Simulation summary

- MgZrAu (P4/nmm): PET-OMat-S (machine-learned potential) shear modulus (VRH average) 30.00 GPa, aggregate Young's modulus Y (VRH) 78.01 GPa, single-crystal elastic constant C11 109.7 GPa, single-crystal elastic constant C12 45.33 GPa, single-crystal elastic constant C13 57.65 GPa, single-crystal elastic constant C33 64.82 GPa
- CaTcF6 (R-3): GAM ΔE (vs. P312 phase) -19.29 meV atom⁻¹